Calculated properties

compound & space group & functional & remark & total magnetic moment per atom [μ_B/atom] \\
\hline
Nb$_2$O$_3$I$_4$ & C2 & HSE06+D3 & - & 0.00 \\
ZrVFe$_4$Sn$_2$ & P4/mmm & LDA & the magnetic order is undecided & 0.00 \\
Pt2IrO4 & P42/mmc & r²SCAN & - & 0.18 \\
europium(II) metaborate & Fdd2 & r²SCAN & the magnetic order is undecided & 1.00 \\
CsLiS & P4/nmm & PBE & - & 0.00 \\
Fr$_2$InBr$_5$ & P4/mmm & r2SCAN+rVV10 & - & 0.00 \\
Cs$_2$ZnSiO$_4$ & Cm & r²SCAN & - & 0.00 \\
CaUIr$_2$ & R$\bar{3}$m & PBE & - & 0.13 \\
Au$_2$TaI$_2$F$_5$ & P$\bar{1}$ & r2SCAN+rVV10 & - & 0.00 \\
lanthanum chloride & P6$_3$/mmc & r2SCAN+rVV10 & - & 0.00 \\
Al$_3$PS$_3$ & Pc & r2SCAN+rVV10 & - & 0.00 \\
Rh$_3$SnB & Pm$\bar{3}$m & PBE & - & 0.00 \\